DFT results

Crystal	Space group	experiment	Theory	Result
NaCl-type ThGe	-	density = 9.15 g/cm³ (NaCl type, pycnometry)	r2SCAN meta-GGA	density 8.95 g/cm³; energy above competing phases -157 meV/atom; cohesive energy 5.81 eV/atom; states at Fermi level 0.23 per eV per atom
In3AlN4	No. 31	-	r2SCAN meta-GGA	density 6.30 g/cm³; energy above competing phases 16 meV/atom; cohesive energy 4.21 eV/atom
Zr30BeIn4CBi18	No. 162	-	r2SCAN meta-GGA	density 9.48 g/cm³; energy above competing phases 28 meV/atom; cohesive energy 4.79 eV/atom; states at Fermi level 0.45 per eV per atom
KBi2	No. 12	-	r2SCAN+rVV10	density 6.61 g/cm³; energy above competing phases 39 meV/atom; cohesive energy 2.32 eV/atom; states at Fermi level 0.03 per eV per atom